Simulation summary

## amorphous mixed oxide of indium, gallium and zinc in the atomic proportions 1:2:1, Zn atom (neighbours O at 1.92, 1.96, 1.97 and 2.10 Å; nearest metal Ga at 2.89 Å; 4.57 Å from the defect) at an O vacancy (charge +1; the missing O was bonded to 1 In and 2 Ga; nearest metals Ga at 1.7 Å, In at 2.7 Å, Ga at 2.9 Å, Ga at 3.0 Å and Zn at 3.1 Å)
HSE06 on r2SCAN geometries results
remark: not checked against measurements; a learned potential made the glass; the isotropic part lacks core polarization; this form is never the stable one in HSE06
⁶⁷Zn Fermi contact coupling constant: 9.6 MHz
principal value of A(⁶⁷Zn) with the smallest magnitude: 8.9 MHz
principal ⁶⁷Zn hyperfine coupling constant of intermediate magnitude: 9.1 MHz
⁶⁷Zn HFC tensor principal value of greatest magnitude: 10.8 MHz

## the reaction cyclo[CH(SiI3)CHCHCHCH]* → (Cp)* + SiI3* on Si-terminated tetragonal MoSi2(112)
optB88-vdW//rev-vdW-DF2 results
remark: the same calculation in rev-vdW-DF2 missed its lab check
forward barrier E_a,fwd, referenced to the adsorbed reactant: 1.16 eV
saddle-point energy with respect to the gaseous reactant: -1.07 eV

## NiCp2 adsorbed on bare TiN(100), intact molecule, surface coverage 0.86 nm^-2
rev-vdW-DF2 results
remark: the same calculation in r2SCAN+rVV10 missed its lab check; at best metastable, as a reacted form is lower in r2SCAN+rVV10
energy of adsorption, negative when adsorption is favorable: -0.84 eV

## gas-phase dissociation SiF2(OSiMe3)⁻ → SiF(OSiMe3) + F⁻
ωB97M-V//ωB97X-D3(BJ) results
remark: not checked against measurements
fragmentation energy at 0 K: 3.26 eV